Y5RuRh2 (space group Pbam) / r2SCAN meta-GGA / mean imaginary dielectric constant ε₂ due to interband transitions at wavelengths of 800 to 2500 nm 36
Ba2 In1 Pd3 (space group R-3m, no. 166) / r2SCAN meta-GGA / mean imaginary dielectric constant ε₂ due to interband transitions at wavelengths of 800 to 2500 nm 33
In1 Ir1 Ru1 Y2 (space group Imm2, no. 44) / r2SCAN meta-GGA / mean imaginary dielectric constant ε₂ due to interband transitions at wavelengths of 800 to 2500 nm 31
Ba5 Ge2 Si1 (space group I4/mcm, no. 140) / r2SCAN meta-GGA / mean imaginary dielectric constant ε₂ due to interband transitions at wavelengths of 800 to 2500 nm 12
CrMnFe2N (space group P4/mmm) / r2SCAN meta-GGA / mean imaginary dielectric constant ε₂ due to interband transitions at wavelengths of 800 to 2500 nm 21
Al1 N8 Ti7 (space group Fm-3m, no. 225) / r2SCAN meta-GGA / mean imaginary dielectric constant ε₂ due to interband transitions at wavelengths of 800 to 2500 nm 22
Ge3 Ni1 Sr1 (space group I4mm, no. 107) / r2SCAN meta-GGA / mean imaginary dielectric constant ε₂ due to interband transitions at wavelengths of 800 to 2500 nm 31
Al4 Ba2 Ga3 Pd1 (space group P-4m2, no. 115) / r2SCAN meta-GGA / mean imaginary dielectric constant ε₂ due to interband transitions at wavelengths of 800 to 2500 nm 30
Pt1 Rh4 Sn1 Zn2 (space group P4/mmm, no. 123) / r2SCAN meta-GGA / mean imaginary dielectric constant ε₂ due to interband transitions at wavelengths of 800 to 2500 nm 47
Ir3 Pt1 Si4 Zr2 (space group P-4m2, no. 115) / r2SCAN meta-GGA / mean imaginary dielectric constant ε₂ due to interband transitions at wavelengths of 800 to 2500 nm 26
As1 C2 In1 Ti4 (space group P-6m2, no. 187) / r2SCAN meta-GGA / mean imaginary dielectric constant ε₂ due to interband transitions at wavelengths of 800 to 2500 nm 26
Fe3 Rh2 (space group P4/mmm, no. 123) / r2SCAN meta-GGA / mean imaginary dielectric constant ε₂ due to interband transitions at wavelengths of 800 to 2500 nm 30
MgZr5In4 (space group P4/mmm) / r2SCAN meta-GGA / mean imaginary dielectric constant ε₂ due to interband transitions at wavelengths of 800 to 2500 nm 26
Al1 Pt4 Sc2 Sn1 (space group Amm2, no. 38) / r2SCAN meta-GGA / mean imaginary dielectric constant ε₂ due to interband transitions at wavelengths of 800 to 2500 nm 26
Au1 Mg1 Pd1 (space group Cm, no. 8) / r2SCAN meta-GGA / mean imaginary dielectric constant ε₂ due to interband transitions at wavelengths of 800 to 2500 nm 29
Cu2 Pt3 Ti2 (space group C2/m, no. 12) / r2SCAN meta-GGA / mean imaginary dielectric constant ε₂ due to interband transitions at wavelengths of 800 to 2500 nm 31
Nb1 Pd6 Sn1 (space group P4/mmm, no. 123) / r2SCAN meta-GGA / mean imaginary dielectric constant ε₂ due to interband transitions at wavelengths of 800 to 2500 nm 43
Ru5Al4Sn (space group P4/mmm) / r2SCAN meta-GGA / mean imaginary dielectric constant ε₂ due to interband transitions at wavelengths of 800 to 2500 nm 5.0
Ti8Mo2Os (space group C2/m) / r2SCAN meta-GGA / mean imaginary dielectric constant ε₂ due to interband transitions at wavelengths of 800 to 2500 nm 50
As2 Mg2 Ni1 Ru1 (space group Ibam, no. 72) / r2SCAN meta-GGA / mean imaginary dielectric constant ε₂ due to interband transitions at wavelengths of 800 to 2500 nm 22
Ba2 Cu1 Pd1 Sb2 (space group P-6m2, no. 187) / r2SCAN+rVV10 / mean imaginary dielectric constant ε₂ due to interband transitions at wavelengths of 800 to 2500 nm 9.2
RhIrPd (space group Pmmn) / r2SCAN meta-GGA / mean imaginary dielectric constant ε₂ due to interband transitions at wavelengths of 800 to 2500 nm 100
TmRhB4 (space group Pbam) / r2SCAN meta-GGA / mean imaginary dielectric constant ε₂ due to interband transitions at wavelengths of 800 to 2500 nm 20
As4 La2 Rh3 Ti1 (space group P-4m2, no. 115) / r2SCAN meta-GGA / mean imaginary dielectric constant ε₂ due to interband transitions at wavelengths of 800 to 2500 nm 25
CoRuSi (space group P4/nmm) / r2SCAN meta-GGA / mean imaginary dielectric constant ε₂ due to interband transitions at wavelengths of 800 to 2500 nm 40
Ca3 Ga4 Ge2 (space group P-62m, no. 189) / r2SCAN meta-GGA / mean imaginary dielectric constant ε₂ due to interband transitions at wavelengths of 800 to 2500 nm 28
C2 Hf4 Ni1 (space group Cmcm, no. 63) / r2SCAN meta-GGA / mean imaginary dielectric constant ε₂ due to interband transitions at wavelengths of 800 to 2500 nm 30
As2 Mn1 Rh1 (space group P-3m1, no. 164) / r2SCAN meta-GGA / mean imaginary dielectric constant ε₂ due to interband transitions at wavelengths of 800 to 2500 nm 30
Mo5As4 (space group I4/m) / r2SCAN meta-GGA / mean imaginary dielectric constant ε₂ due to interband transitions at wavelengths of 800 to 2500 nm 28
Mg5 Pb3 Rb2 (space group I4/mmm, no. 139) / r2SCAN meta-GGA / mean imaginary dielectric constant ε₂ due to interband transitions at wavelengths of 800 to 2500 nm 10
Au1 Sc1 Te2 (space group Amm2, no. 38) / r2SCAN+rVV10 / mean imaginary dielectric constant ε₂ due to interband transitions at wavelengths of 800 to 2500 nm 5.8
Nb2 Ni1 Te6 (space group C2/m, no. 12) / r2SCAN+rVV10 / mean imaginary dielectric constant ε₂ due to interband transitions at wavelengths of 800 to 2500 nm 14